NdRuSiH (P4/nmm, No. 129) | r2SCAN meta-GGA | shear elastic modulus 68 GPa | Young's modulus E 165 GPa
beta1-NdMg3, H in an interstitial position | r2SCAN meta-GGA (remark: 4f moments left out) | H–host binding energy for a single guest atom 0.20 eV | volume change on inserting one H atom -0.6 Å³ | change in total magnetic moment of the cell on adding one H atom 0.00 μB